HfTi3As2 (I4mm) was studied in r2SCAN, where its average volume per atom equals 16.7 Å3/atom.
Sc4Ni3Ga (R-3m) was studied in r2SCAN, where its bulk elastic modulus equals 109 GPa.